Computed values

According to r2SCAN, Mg1 O6 Pd2 Pt1 (space group Cmmm, no. 65) (at 600 K) has a cubic-to-harmonic force ratio in percent at classical thermal displacements of 18, a four-phonon percentage of the total scattering rate of heat-carrying phonons of 15 and a wave-like tunneling share of κL in percent of 3.